Computed values

compound, system, theory, remark, result
unsupported 5-cation-layer HfO2 (101) slab cleaved from the tetragonal P42/nmc phase, "indexed with a = 3.6 Å, b = 3.6 Å, c = 5.2 Å, coverage of 1 HCl per 45 Å² on each surface", r2SCAN+rVV10, not checked against measurements, average cation–Cl bond length for surface Cl coordinated to 1 cation 2.43 Å; average Bader charge of surface Cl bonded to 1 cation -0.67 e; average surface M–O_3c bond length 2.14 Å; mean Bader charge of 3-coordinate oxygen at the surface -1.33 e; average surface M–O_4c bond length 2.17 Å; mean Bader charge of 4-coordinate oxygen at the surface -1.32 e
TeH + F⁻ channel of DEA to gaseous TeHF, -, B2GP-PLYP-D3(BJ)//ωB97X-D3(BJ), not checked against measurements, minimum energy thermochemically required for the reaction at 0 K -0.04 eV
aqueous cleavage of the Si-Si bond of SiH2(OH)-SiH2CH3 (a cluster model of carbon-doped silicon) by OH⁻, "explicit solvation by 3 further H2O, 1 mol dm⁻³ etchant, by an associative mechanism", ωB97M-V/SMD//B3LYP-D4, this method missed its lab check, "electronic energy of the pre-reaction complex with respect to the separated reactants -72.3 kJ/mol; ΔE‡_el (separated reactants → TS1, Si-O bond formation) -29.3 kJ/mol; ΔEel(separated reactants → intermediate adduct) -58.2 kJ/mol; electronic energy of the second transition state relative to the separated reactants (Si-Si breaks and H transfer) -26.5 kJ/mol; E_elec(PC) rel. to isolated reactants -173.9 kJ/mol"
Si2H6* dissociation to 2 SiH3* on the Ni/Si termination of NiSi(111), -, rev-vdW-DF2, this method missed its lab check, activation energy from the adsorbed reactant 0.53 eV; energy of the activated complex relative to the reactant in the gas phase 0.08 eV
surface reaction Rh(CH3)(PF3)2_ads → Rh(PF3)2_ads + CH3_ads over Rh(111), -, r2SCAN+rVV10//rev-vdW-DF2, this method puts whole depositions too far uphill; the slab's lower magnetic state isn't used, reaction energy with each species adsorbed separately -0.02 eV
amorphous In2O3, "In atom (bonded to 6 O; 3.62 Å from the defect) at interstitial H (charge +1; as a hydroxyl; nearest metals In at 2.6 Å, In at 2.6 Å, In at 2.6 Å, In at 3.1 Å and In at 3.5 Å)", r2SCAN, "such values missed their lab check, which had only other elements; a learned potential made the glass", ¹¹⁵In quadrupolar coupling constant C_Q -129 MHz; asymmetry ηQ of the quadrupole coupling tensor 0.87
reaction Ru(C6H6)(chd)* → Ru(cyclo[CCHCHCHCHCH])(chd)* + H* on Ru(10-11), "chd: 1,3-cyclohexadiene", RPBE//rev-vdW-DF2, this method puts whole depositions too far uphill, reaction energy with each species adsorbed separately -2.12 eV
Ga–Sb bond cleavage in Ga(OH)2(H2O)-SbH2 (a cluster model of GaSb) by H3PO4 in aqueous solution, "3 extra explicit H2O, [etchant] = 1 M, incoming ligand coordinates to the metal first", ωB97M-V/C-PCM//B3LYP-D4, this method missed its lab check; includes the metal's uptake of water; the metal may hold too few waters, "relative free energy of the product complex (PC) at 25 °C, with the sum of the isolated reactants set to zero -13.5 kJ/mol"
an isolated pair of neutral B and P atoms, lowest electronic state found, scalar-relativistic r2SCAN, -, energy difference ΔE between the second-lowest and lowest electronic configurations found at a separation of 0.07 Å 0.21 eV; energy difference ΔE between the second-lowest and lowest electronic configurations found at a separation of 0.1 Å 0.65 eV; energy difference ΔE between the second-lowest and lowest electronic configurations found at a separation of 0.15 Å 0.60 eV; energy difference ΔE between the second-lowest and lowest electronic configurations found at a separation of 1.3 Å 0.85 eV; energy difference ΔE between the second-lowest and lowest electronic configurations found at a separation of 1.4 Å 0.27 eV; energy difference ΔE between the second-lowest and lowest electronic configurations found at a separation of 1.5 Å 0.19 eV
decomposition of surface-bound SiIN(CH3)2 to surface-bound N(CH3)2 and SiI on silicon-terminated tetragonal MoSi2(112), -, harmonic transition-state theory on RPBE//rev-vdW-DF2, the surface itself rearranges, "lg(k_rev/s⁻¹) at 300 °C, site-normalised, unit coverages 7.9"
CH2CHCCH on the Al-terminated (110) surface of Al3Ta, -, rev-vdW-DF2, this method missed its lab check, "energy of adsorption (negative = exothermic) -2.15 eV; E_f (vs. CH4(g), H2(g)) 4.75 eV"
the gas-phase protolysis Ga(CH3)3 + HI → Ga(CH3)2I + CH4, -, CCSD(T)//ωB97X-D3(BJ), -, reaction enthalpy ΔHr (298 K) -157.9 kJ/mol